Computed values

When Tl2AsBi (I-42d) is calculated with DFT (LDA), the density of states N(E) averaged over approximately EF ± 0.2 eV is 0.186 states/eV per atom.
We ran DFT-HSE06 on tetragonal MgV2Rh3 (P4/mmm) (fixed MgTi2Rh3 cell) and found that its density of states N(E) averaged over approximately EF ± 0.2 eV is 0.472 states/eV per atom, its spin polarisation in the vicinity of the Fermi level is 80.33 % and its largest on-site spin moment is 1.492 μB.
When tetragonal In4AuCu (I422) is calculated with r2SCAN+SOC, the density of states N(E) averaged over approximately EF ± 0.2 eV is 0.369 states/eV per atom.
We ran DFT-PBEsol on rhombohedral Sc2SbTe (R-3m) and found that its density of states N(E) averaged over approximately EF ± 0.2 eV is 0.508 states/eV per atom, its average band velocity magnitude at EF is 5.010 10⁵ m/s, its Hill shear modulus is 38.62 GPa, its aggregate Young's modulus Y (VRH) is 97.82 GPa, its elastic constant C11 is 119.2 GPa and its elastic constant C12 is 37.83 GPa.
We ran DFT-PBEsol on orthorhombic Y2Ag2Ga (Cmmm) (fixed Y2Cu2Ga cell) and found that its density of states N(E) averaged over approximately EF ± 0.2 eV is 0.636 states/eV per atom.
When rhombohedral AgCu2Sn4 (R-3m) is calculated with r2SCAN+SOC (remark: doubtful), the density of states N(E) averaged over approximately EF ± 0.2 eV is 0.394 states/eV per atom.
We ran r2SCAN+SOC on tetragonal Ta2Co (I4/mcm) (-1% (110) biaxial strain) (remark: doubtful: the average over energy may be far from the value at the Fermi level itself, and can even change the other way) and found that its density of states N(E) averaged over approximately EF ± 0.2 eV is 0.811 states/eV per atom.
We ran HSE06+D3(BJ) on rhombohedral Ga2Sb2S3Te3 (R-3m) and found that its density of states N(E) averaged over approximately EF ± 0.2 eV is 0.155 states/eV per atom.
We ran DFT-r2SCAN on tetragonal HfInSe (P4/nmm) and found that its density of states N(E) averaged over approximately EF ± 0.2 eV is 0.367 states/eV per atom, its polarization-averaged intraband plasma energy is 4.590 eV, its Drude plasma frequency for light polarized in the basal plane is 5.507 eV, its bare c-axis plasma frequency ωp,c is 1.593 eV, its (ρλ)_avg over directions is 18.08 10⁻¹⁶ Ω m² and its in-plane ρ0 × λ (⊥ c) is 13.29 10⁻¹⁶ Ω m².
When tetragonal Pt2AuMg3 (P4/mmm) (at p = 3 GPa) is calculated with DFT-r2SCAN, the density of states N(E) averaged over approximately EF ± 0.2 eV is 0.226 states/eV per atom.
We ran SOGGA on TiRu2RhAl2 (P4mm) and found that its density of states N(E) averaged over approximately EF ± 0.2 eV is 0.342 states/eV per atom.
When Sc2O (P4/nmm) is calculated with HSE03, the density of states N(E) averaged over approximately EF ± 0.2 eV is 0.583 states/eV per atom.